Formula, Case, Functional, Remark, Result
single gas-phase pair of neutral Fe and Nb atoms, "head-on impact, CM-frame energies, lowest electronic state obtained", scalar-relativistic CCSD(T), "not checked against measurements; less sure, as one determinant describes the pair poorly", distance of closest approach (at 1 eV) 1.547 Å; distance of closest approach (at 3 eV) 1.484 Å; distance of closest approach (at 10 eV) 1.359 Å; distance of closest approach (at 30 eV) 1.199 Å
an isolated pair of neutral Li and Cr atoms, "lowest electronic state found, head-on collision, by centre-of-mass energy", scalar-relativistic LDA, not checked against measurements, distance of closest approach (at 1 eV) 1.643 Å; distance of closest approach (at 3 eV) 1.428 Å; distance of closest approach (at 10 eV) 1.107 Å; distance of closest approach (at 30 eV) 0.860 Å; distance of closest approach (at 100 eV) 0.615 Å; distance of closest approach (at 300 eV) 0.4167 Å
an isolated pair of neutral Mg and Cl atoms, "lowest electronic state found, head-on collision, by centre-of-mass energy", scalar-relativistic CCSD(T), not checked against measurements, distance of closest approach (at 1000 eV) 0.3995 Å; distance of closest approach (at 3000 eV) 0.2417 Å
single gas-phase pair of neutral Sr and Ru atoms, "head-on impact, CM-frame energies, lowest electronic state obtained", scalar-relativistic CCSD(T), not checked against measurements, distance of closest approach (at 1 eV) 1.882 Å; distance of closest approach (at 3 eV) 1.752 Å; distance of closest approach (at 10 eV) 1.575 Å; distance of closest approach (at 30 eV) 1.375 Å; distance of closest approach (at 100 eV) 1.129 Å; distance of closest approach (at 300 eV) 0.906 Å
an isolated pair of neutral Rh and Cd atoms, "lowest electronic state found, head-on collision, by centre-of-mass energy", scalar-relativistic Hartree-Fock, not checked against measurements, distance of closest approach (at 1000 eV) 0.703 Å; distance of closest approach (at 3000 eV) 0.506 Å
single gas-phase pair of neutral Ga and Ru atoms, "head-on impact, CM-frame energies, lowest electronic state obtained", scalar-relativistic MP2, not checked against measurements, distance of closest approach (at 1 eV) 1.778 Å; distance of closest approach (at 3 eV) 1.690 Å; distance of closest approach (at 10 eV) 1.527 Å; distance of closest approach (at 30 eV) 1.329 Å; distance of closest approach (at 100 eV) 1.076 Å
single gas-phase pair of neutral S and Mo atoms, "head-on impact, CM-frame energies, lowest electronic state obtained", scalar-relativistic ωB97M-V, not checked against measurements, distance of closest approach (at 1 eV) 1.659 Å; distance of closest approach (at 3 eV) 1.598 Å; distance of closest approach (at 10 eV) 1.464 Å; distance of closest approach (at 30 eV) 1.277 Å; distance of closest approach (at 100 eV) 1.020 Å; distance of closest approach (at 300 eV) 0.784 Å
single gas-phase pair of neutral C and Zr atoms, "head-on impact, CM-frame energies, lowest electronic state obtained", scalar-relativistic LDA, not checked against measurements, distance of closest approach (at 1 eV) 1.282 Å; distance of closest approach (at 3 eV) 1.245 Å; distance of closest approach (at 10 eV) 1.153 Å; distance of closest approach (at 30 eV) 1.012 Å; distance of closest approach (at 100 eV) 0.807 Å; distance of closest approach (at 300 eV) 0.601 Å